First-principles data

Within PET-OMAD-S (machine-learned potential), monoclinic TiIn3N4 (space group No. 6) is found to have a Hill-averaged shear modulus GH of 40.88 GPa, an isotropic Young's modulus in the Voigt–Reuss–Hill (VRH) scheme of 111.2 GPa, a polycrystalline Poisson's ratio ν (Hill average) of 0.361, a longitudinal wave velocity of the polycrystalline aggregate of 5.451 km s⁻¹, a shear sound speed (polycrystalline) of 2.545 km s⁻¹ and a θD from elastic constants of 347.9 K.

Within DFT-HSE06, CsNaOsO4 (space group I-4) is found to have a calculated bandgap of 2.56 eV.

orthorhombic boron monosulfide (BS) (space group No. 42) was studied in DD-r²SCANH, where its calculated smallest direct gap equals 4.760 eV.

Within TM, orthorhombic Nb3Mo3PtAl (space group No. 25) is found to have a near-Fermi-level density of states (DOS, window half-width ≈ 0.2 eV) of 1.119 states/eV per atom.